Task: estimate the r2SCAN+SOC result for Zr₂SnPtS₈ (C2/c) (remark: doubtful: it includes the strain energy of another functional's geometry).
Answer: energy difference ΔE with respect to the C2/m arrangement having 67% dissimilar-atom pairs -6.050 meV per atom